Computed values

compound; functional; remark; pairing energy (neutral pair from neutral constituents, positive if bound) [eV]
B-site silicon with a neighboring hydrogen adatom in a substrate-free single layer of h-BN; hybrid DFT (HSE06); "depends on the cell's size; not checked against measurements"; 4.07